Mg₂TiIr₅Si₂ (P4/mbm) | DFT-r2SCAN | number of electrons in occupied 3d states per Ti atom 2.8 | occupied Ti 3d band center relative to the Fermi level -2.81 eV | number of electrons in occupied 5d states per Ir atom 8.2 | occupied Ir 5d band center relative to the Fermi level -3.23 eV | number of electrons in occupied 3p states per Si atom 2.9 | occupied Si 3p band center relative to the Fermi level -5.43 eV
Bi2CoAlO6 (R3) | r2SCAN+U | number of electrons in occupied 3d states per Co atom 7.1 | occupied Co 3d band center relative to the valence band maximum -2.58 eV | number of electrons in occupied 2p states per O atom 5.1 | occupied O 2p band center relative to the valence band maximum -3.06 eV
Nb9Ni4Ge (I4/mcm) | DFT-r2SCAN | number of electrons in occupied 4d states per Nb atom 4.3 | occupied Nb 4d band center relative to the Fermi level -2.21 eV | number of electrons in occupied 3d states per Ni atom 8.7 | occupied Ni 3d band center relative to the Fermi level -2.32 eV | number of electrons in occupied 4s states per Ge atom 1.2 | occupied Ge 4s band center relative to the Fermi level -9.68 eV
Sr₂CoFeO₆ (I4/mmm) | r2SCAN+U | number of electrons in occupied 3d states per Co atom 6.8 | occupied Co 3d band center relative to the Fermi level -5.01 eV | number of electrons in occupied 3d states per Fe atom 5.6 | occupied Fe 3d band center relative to the Fermi level -5.76 eV | number of electrons in occupied 2p states per O atom 5.1 | occupied O 2p band center relative to the Fermi level -2.53 eV
Sr₈Al₇ (P2₁3) | DFT-r2SCAN | number of electrons in occupied 3p states per Al atom 2.9 | occupied Al 3p band center relative to the Fermi level -1.64 eV
Pd₄Si (Cmmm) | DFT-r2SCAN | number of electrons in occupied 4d states per Pd atom 9.3 | occupied Pd 4d band center relative to the Fermi level -2.93 eV | number of electrons in occupied 3p states per Si atom 2.6 | occupied Si 3p band center relative to the Fermi level -4.55 eV
Pd₃Cu₂As (Cmmm) | DFT-r2SCAN | number of electrons in occupied 4d states per Pd atom 9.3 | occupied Pd 4d band center relative to the Fermi level -3.20 eV | number of electrons in occupied 3d states per Cu atom 9.8 | occupied Cu 3d band center relative to the Fermi level -2.38 eV | number of electrons in occupied 4s states per As atom 1.7 | occupied As 4s band center relative to the Fermi level -11.37 eV
Ca₂NiRuSn₄ (Amm2) | DFT-r2SCAN | number of electrons in occupied 3d states per Ni atom 9.0 | occupied Ni 3d band center relative to the Fermi level -1.89 eV | number of electrons in occupied 4d states per Ru atom 7.8 | occupied Ru 4d band center relative to the Fermi level -1.93 eV | number of electrons in occupied 5s states per Sn atom 1.5 | occupied Sn 5s band center relative to the Fermi level -7.65 eV
PaIrAl₅ (P4/mmm) | DFT-r2SCAN | number of electrons in occupied 6d states per Pa atom 3.8 | occupied Pa 6d band center relative to the Fermi level -3.00 eV | number of electrons in occupied 5f states per Pa atom 1.7 | occupied Pa 5f band center relative to the Fermi level -0.72 eV | number of electrons in occupied 5d states per Ir atom 8.1 | occupied Ir 5d band center relative to the Fermi level -3.59 eV
Rb2NbTe2S (P-1) | r2SCAN+rVV10 | number of electrons in occupied 4p states per Rb atom 6.0 | occupied Rb 4p band center relative to the valence band maximum -11.19 eV | number of electrons in occupied 4d states per Nb atom 4.1 | occupied Nb 4d band center relative to the valence band maximum -2.43 eV | number of electrons in occupied 5s states per Te atom 1.8 | occupied Te 5s band center relative to the valence band maximum -10.14 eV
C₁₄H₁₇N₅O (P-1) | r2SCAN+rVV10 | number of electrons in occupied 2p states per C atom 2.9 | occupied C 2p band center relative to the valence band maximum -4.48 eV | number of electrons in occupied 1s states per H atom 0.7 | occupied H 1s band center relative to the valence band maximum -4.68 eV | number of electrons in occupied 2p states per O atom 3.8 | occupied O 2p band center relative to the valence band maximum -5.82 eV
Pd3SnSb (Cm) | DFT-r2SCAN | number of electrons in occupied 5s states per Sb atom 1.6 | occupied Sb 5s band center relative to the Fermi level -9.82 eV | number of electrons in occupied 5p states per Sb atom 3.3 | occupied Sb 5p band center relative to the Fermi level -3.62 eV